Q: What does GFN1-xTB (tight binding) give for monoclinic ordered Ta₀.₂₅Nb₀.₇₅Se₂ (space group #10)?
A: The softest optical mode frequency at q = 0 (negative if unstable) is -56.37 cm⁻¹.